Simulation summary

* amorphous In-Ga-Zn-O (In:Ga:Zn = 2:2:1), 28 In atoms, melt-quench model no. 8, without defects: HSE06 on r2SCAN geometries (remark: such values missed their lab check, which had only other elements; a learned potential made the glass) average absolute nuclear quadrupole coupling constant C_Q of ¹¹⁵In across all sites 213 MHz, site-averaged magnitude of the ¹¹⁵In NMR quadrupolar coupling C_Q (10 sites with 5 O in the first coordination shell) 210 MHz, site-averaged magnitude of the ¹¹⁵In NMR quadrupolar coupling C_Q (17 sites with 6 O in the first coordination shell) 205 MHz
* free-standing wurtzite (P6_3mc) ZnO(0001) slab with 2 cation layers, (2×2) surface cell, OH⁻ on the positive face and H⁺ on the negative face, 2 of each added per 36 Å²: HSE06 on r2SCAN+rVV10 geometries (remark: not checked against measurements; sensitive to the arrangement of H) vacuum level step across the film (positive-polarization side minus negative-polarization side) -1.08 eV
* HfO₂(001) thin-film capacitor (monoclinic P21/c phase, W(110) electrodes, short-circuited), 8 cation planes thick, clamped to the polar phase's lattice, twofold axis a along the polar phase's long axis, bcc W strained to fit the film, abrupt single-domain model: RPBE on r2SCAN+rVV10 geometries (remark: the same calculation in HSE06 missed its lab check) mean of the top- and bottom-electrode barrier heights for electrons 1.19 eV, hole barrier height averaged over both interfaces 3.00 eV
* gas-phase silylation Al(CH3CH(CH3)O)(CH3)2 + Si2H6 → Al(SiH3)(CH3)2 + SiH3OCH(CH3)2: ωB97M-V//ωB97X-D3(BJ) (remark: not checked against measurements; the saddle lies below the separated products) enthalpy barrier at 298 K with respect to the free reactants on the singlet potential energy surface 39.8 kJ mol⁻¹
* gaseous GeMeCl2, name: dichloro(methyl)germanium: binary-encounter-Bethe (BEB) theory on Hartree-Fock orbitals with an ωB97M-V threshold (remark: not checked against measurements) ionization rate constant Kiz for Maxwellian electrons at Te = 2 eV 3e-16 m³/s, ionization rate constant Kiz for Maxwellian electrons at Te = 3 eV 2.4e-15 m³/s, ionization rate constant Kiz for Maxwellian electrons at Te = 5 eV 1.6e-14 m³/s, ionization rate constant Kiz for Maxwellian electrons at Te = 10 eV 8.6e-14 m³/s
* amorphous In-Ga-Zn-O (In:Ga:Zn = 3:1:2), Zn atom (bonded to 4 O; 3.82 Å from the defect) at an O vacancy (charge +2; the missing O was bonded to 3 In and 1 Zn; nearest metals Zn at 1.9 Å, In at 2.3 Å, In at 2.4 Å, In at 2.6 Å and In at 3.4 Å): r²SCAN (remark: not checked against measurements; a learned potential made the glass; includes a lasting rearrangement of the glass; without the cell's charged background, about 0.2 eV higher per unit of positive charge; with the core hole its sign may differ) initial-state contribution to the Zn 1s binding energy shift from the average over Zn atoms in the defect-free film 0.30 eV, initial-state Zn 1s core-level binding energy shift relative to the same atom in the defect-free structure 0.29 eV
* reaction Si(CH3)3(N(C(CH3)(NCH(CH3)2))(CH(CH3)2))* → Si(CH3)2(N(C(CH3)(NCH(CH3)2))(CH(CH3)2))* + CH3* on Cu(111): RPBE//rev-vdW-DF2 (remark: the surface itself rearranges; the reactant is unbound in this method, so this means little) energy barrier for the surface reaction from the adsorbed initial state 2.82 eV
* pair of neutral As atoms in vacuum, ΔE = E_pair − ΣE_atom, lowest electronic state identified: scalar-relativistic ωB97M-V (remark: not checked against measurements) interaction energy ΔE_int at 0.6 Å 975.1 eV, interaction energy ΔE_int at 0.7 Å 556.2 eV, interaction energy ΔE_int at 0.8 Å 315.2 eV, interaction energy ΔE_int at 0.9 Å 187.5 eV, interaction energy ΔE_int at 1 Å 116.0 eV, interaction energy ΔE_int at 1.1 Å 73.35 eV
* CCHCHCHCHO* on Rh(211): rev-vdW-DF2 (remark: this method missed its lab check) formation energy relative to CH₄(g), H₂O(g) and H₂(g) 4.11 eV
* hydrogenated amorphous Si network (H₁₂Si₁₀₈) in which 10% of the atoms are H, one HF molecule, migration bottleneck of one amorphous cell, 7 Si in the ring, nearest atom of the unperturbed glass 1.93 Å from the centre, shortest contact H···Si = 1.87 Å: transition-state theory on r2SCAN+rVV10 (remark: not checked against measurements; a learned potential made the glass; for the intact gas, which may also react with the glass; uncertain by an order of magnitude or more; a real film may be far more permeable) log₁₀ gas permeability in mol·m/(m²·s·Pa), that cell, dilute limit, 25 °C -56.5, log₁₀ gas permeability in mol·m/(m²·s·Pa), that cell, dilute limit, 200 °C -41.1, log₁₀ gas permeability in mol·m/(m²·s·Pa), that cell, dilute limit, 400 °C -33.3
* amorphous In-Ga-Zn-O (In:Ga:Zn = 5:1:3), O atom (bonded to 1 In, 1 Ga and 1 Zn; 3.04 Å from the defect) at interstitial H (charge +1; as a hydroxyl; nearest metals In at 2.5 Å, In at 2.6 Å, In at 2.7 Å, In at 2.7 Å and In at 3.0 Å): HSE06 on r2SCAN geometries (remark: such values missed their lab check; a learned potential made the glass; the sign means little, as η is near 1) NQCC C_Q for ¹⁷O 3.59 MHz
* vacuum-separated HfO₂ (100) slab containing 2 cation planes and constructed from the cubic structure (space group Fm-3m), uncovered surfaces, symmetry kept fixed: r2SCAN+rVV10 (remark: the same calculation in HSE06 missed its lab check; keeps its phase only while its symmetry is held; the k-mesh can miss a band edge) E_vac − E_VBM(bulk) averaged over both surfaces 8.66 eV
* wurtzite GaN with Be on 12.5% of the cation sites and Hf on 12.5% of the cation sites, stress-free, one quasi-random Ga36Be6Hf6N48 cell: r2SCAN+rVV10 effective coordination number of N 3.9, d_mean(N), bond length 1.940 Å
* amorphous In-Ga-Zn-O (In:Ga:Zn = 4:1:1), O atom (neighbours Zn at 2.05 Å (which has 4 O), In at 2.07 Å (6 O), In at 2.12 Å (6 O)), defect-free, melt-quenched sample 4, broadened by 1 eV, energy scale aligned to the experimental peak of ZnO: LAK with a full core hole on r2SCAN geometries (remark: such values missed their lab check; a learned potential made the glass) oxygen K-edge photoabsorption onset (defined by σ reaching 0.25 Mb) 531.44 eV, O K-edge XAS centroid (528–548 eV) 538.11 eV, 1st peak energy in O K-XANES (of 3 peaks) 533.1 eV, O K-edge XAS peak position (peak 2 of 3) 538.1 eV, O K-edge XAS peak energy E_peak (3rd of 3) 542.0 eV
* hydrogenated amorphous silicon nitride (SiN:H) with 20% H (modelled as Si44N62H26), one Kr atom, at one cell's bottleneck, in a ring of 9 Si and 9 N atoms, centred 1.71 Å from the nearest atom of the undisturbed glass, closest contact Kr to H 2.30 Å: PBE0-D3(BJ) on r2SCAN+rVV10 geometries (remark: not checked against measurements; the glass is a bond-switching model) activation energy for permeation, from the gas phase to the top of the easiest path through the glass 1.95 eV, diffusion barrier (highest point on the lowest-barrier path through the glass, relative to the lowest-energy site) 2.36 eV
* bond scission of adsorbed CH₂C(C)CH₂O that gives CH₂C(C)CHO* and H* on ruthenium (101̄5): harmonic transition-state theory on r2SCAN+rVV10//rev-vdW-DF2 (remark: the same calculation in rev-vdW-DF2 missed its lab check on barriers) log10 of the rate constant of the forward reaction in s⁻¹ at 200 °C 6.9, log10 of the rate constant of the forward reaction in s⁻¹ at 300 °C 7.9, log10 of the rate constant of the forward reaction in s⁻¹ at 400 °C 8.7, lg(k_rev/s⁻¹) at 300 °C, site-normalised, unit coverages 3.4